Simulation summary

[DFT-PBEsol] Ca2Cu2Cr2TeS5 (Pm): bulk modulus = 65 GPa
[PET-OMat-S (machine-learned potential)] Tm2PdPtBi2 (P-4m2): bulk modulus = 85 GPa
[MACE-MPA-0 (machine-learned potential)] CuAgSb2O4 (P1): bulk modulus = 48 GPa
[DFT-r2SCAN] Ta2AuAl (I4/mmm): bulk modulus = 191 GPa
[DFT-PBEsol] La4AsS7 (P-4m2): bulk modulus = 87 GPa
[PET-OMat-S (machine-learned potential)] WCo2Zn (P4/mmm): bulk modulus = 202 GPa
[PET-MAD-S 1.6 (machine-learned potential)] ZrVSb (I4/mmm): bulk modulus = 113 GPa
[PET-MAD-S 1.6 (machine-learned potential)] CaRh3Ga2 (P6/mmm): bulk modulus = 134 GPa
[MACE-MPA-0 (machine-learned potential)] Sn2CdS3 (Cmmm), Cmmm order: bulk modulus = 56 GPa
[PET-OMat-S (machine-learned potential)] VMoPt14 (Imm2): bulk modulus = 236 GPa
[DFT-PBEsol] Zn3PbTe4 (P-43m), on the lattice of Cd3PbTe4: bulk modulus = 19 GPa
[DFT-PBEsol] ordered Mg0.5Hg0.5PbAs2 (I-4), on the lattice of MgHgSn2As4: bulk modulus = 60 GPa
[CHGNet 0.3.0 (machine-learned potential)] NiGeO3 (Cmcm): bulk modulus = 163 GPa
[DFT-HSE06] TiPd5Si (P4/mmm): bulk modulus = 191 GPa
[SevenNet-l3i5 (machine-learned potential)] V6OsCo (Pm-3): bulk modulus = 247 GPa
[MACE-MPA-0 (machine-learned potential)] ordered Ag3OCl0.5Br0.5 (Cmmm) (remark: doubtful): bulk modulus = 60 GPa
[WC] CuGaCl4 (I-4): bulk modulus = 10 GPa
[DFT-PBEsol] ZnSnSe (P3m1): bulk modulus = 58 GPa
[DFT-PBEsol] La2ScInN (P4/mmm): bulk modulus = 81 GPa
[rVV10] InSeS (C2/m): bulk modulus = 45 GPa
[PET-OMat-S (machine-learned potential)] RbCaSbBr6 (P-31c): bulk modulus = 10 GPa
[MACE-MPA-0 (machine-learned potential)] K2InBiI6 (R3): bulk modulus = 13 GPa
[DFT-PBEsol] KAuTeSe2 (C2/c): bulk modulus = 21 GPa
[Stillinger-Weber (force field)] Cd2HgS2Te (Cm): bulk modulus = 55 GPa
[PET-OMAD-S+D3(BJ) (machine-learned potential)] Zr4SnS7Se3 (P3m1): bulk modulus = 47 GPa
[PET-OMAD-S (machine-learned potential)] PbGe3 (R3m): bulk modulus = 49 GPa
[DFT-HSE06] PtAg2Sn4 (C2/m): bulk modulus = 77 GPa
[PET-OMat-S (machine-learned potential)] FePtPd14 (Amm2): bulk modulus = 149 GPa
[DFT-r2SCAN] La2SbTe (Cmme): bulk modulus = 56 GPa
[DFT-r2SCAN] PtTiGeSi (P4mm): bulk modulus = 149 GPa
[MACE-MPA-0 (machine-learned potential)] TiRuPtZn (F-43m): bulk modulus = 228 GPa
[SevenNet-0 (machine-learned potential)] Sc4Co3 (R-3m), on the lattice of Sc4Ir3: bulk modulus = 54 GPa